Calculated properties

rev-vdW-DF2 run on Ir(MeCp)(cod) adsorbed on Ir(211) precovered with 7.7 CO per nm², 1.82 nm² cell, cod: 1,5-cyclooctadiene finished: shortest bond from adsorbate C to surface Ir = 2.18 Å, longest Ir-C bond length within the adsorbate = 2.42 Å, longest C-C bond length within the adsorbate = 1.54 Å